Simulation summary

r²SCAN+rVV10 predicts that the reaction SiHCl3(g) → SiHCl2* + Cl* (dissociative adsorption) at neighbouring atoms of two dimers in one row (bare Ge and bare Ge) on hydrogen-passivated (2×1) reconstruction of the silicon (001) surface, outside the reaction site (cell cross-section 2.36 nm² parallel to the surface) has a zero-point energy correction to the activation energy from the adsorbed state of -0.02 eV, a difference in zero-point energy between the transition state and the separated reactants of -0.01 eV, a change in zero-point energy on adsorption, before reaction of 0.01 eV and a ΔZPE of reaction (separated reactants → product) of 0.01 eV.